First-principles data

Q: What does r2SCAN+rVV10 give for an F atom (bonded to 2 Al of the surface; one of 2 alike) of reacted XeF2 (split into Xe (with no bond to the surface) and 2 × F (on Al)) on pristine NiAl (110) facet (1.08 nm⁻² coverage) (remark: other products may be lower)?
A: The shortest adsorbate–surface F–Al distance is 1.87 Å, the max. F-Al bond length (adsorbate-substrate) is 1.93 Å and the height h above the top non-H atom of the adsorbate-free slab is 1.5 Å.

Q: What does r2SCAN+rVV10 give for a surface F atom (bonded to 2 Al; 0.1 Å above the adsorbate-free surface's top heavy atom) beside intact adsorbed WF6 on a-Al2O3 (7.2 F/nm²) (0.90 nm⁻² coverage) (remark: one small patch, and a learned potential made the glass; the surface is metastable, as it has a lower form; a bond of the surface opens)?
A: The shortest F–Al bond length is 1.77 Å and the distance from F to its farthest bonded Al neighbor is 2.00 Å.